Calculated properties

When AgP3 in I-42d is calculated with r2SCAN+rVV10, the energy of formation is 0.09 eV per atom. In the lab, AgP3 (phase not stated) shows a formation enthalpy of -69.1 kJ/mol (298 K, relative to white phosphorus).
When Ca5N6 in C2/m is calculated with DFT (r2SCAN), the energy of formation is -0.74 eV per atom.
We ran DFT (r2SCAN) on NbMn in Pm-3m and found that its energy of formation is 0.02 eV per atom.
When Y3CuGeSe7 in P63 is calculated with hybrid DFT (HSE06), the energy of formation is -1.47 eV per atom.
We ran r2SCAN+U on Fe3Cr3O8 in Pmma and found that its energy of formation is -2.03 eV per atom.
We ran DFT (r2SCAN) on Sc2RuIr in Fm-3m and found that its energy of formation is -0.90 eV per atom.
We ran r2SCAN+rVV10 on Sr2Cd2P2Te in R-3m and found that its energy of formation is -1.10 eV per atom.
We ran DFT (PBE) on Na2IrSi3 in P63/mmc and found that its energy of formation is -0.24 eV per atom.